Calculated properties

CuAu-ordered GaSb0.5As0.5 (P-4m2) by optB88-vdW (remark: without LO-TO splitting) -> maximum zone-center phonon frequency (no LO-TO splitting) 234 1/cm
KPbCl3 (Pm-3m) by GGA-PBE (remark: without LO-TO splitting) -> maximum zone-center phonon frequency (no LO-TO splitting) 130 1/cm
Mg2Cd4BeSe7 (R3m) by PET-MAD-S 1.6 (machine-learned potential) (remark: without LO-TO splitting) -> maximum zone-center phonon frequency (no LO-TO splitting) 534 1/cm
Li2Bi2SO3 (Imm2) by PBE+D3(BJ) (remark: without LO-TO splitting) -> maximum zone-center phonon frequency (no LO-TO splitting) 436 1/cm
PdNi3GeSi3 (Pm) by PET-OMat-S (machine-learned potential) (remark: without LO-TO splitting) -> maximum zone-center phonon frequency (no LO-TO splitting) 395 1/cm
L12 ScIn3 by PET-OMat-S (machine-learned potential) (remark: without LO-TO splitting) -> maximum zone-center phonon frequency (no LO-TO splitting) 175 1/cm
ordered Cd0.5Zn0.5Te (R3m), -2% biaxial strain in the (0001) plane by LDA (remark: without LO-TO splitting) -> maximum zone-center phonon frequency (no LO-TO splitting) 187 1/cm
LiPdSn2 (Fm-3m) by GGA-PBEsol (remark: without LO-TO splitting) -> maximum zone-center phonon frequency (no LO-TO splitting) 275 1/cm